Computed values

diffusion Monte Carlo on cohesion (with LDA's fixed nodes) gives Ba₂F₂O₂ [C2/m, no. 12] a cohesive energy E_coh from diffusion quantum Monte Carlo of 4.96 eV/atom.